DFT results

cubic Ba1 La1 Zn4 [F-43m, No. 216] by PET-OMat-S (machine-learned potential) -> K0 39 GPa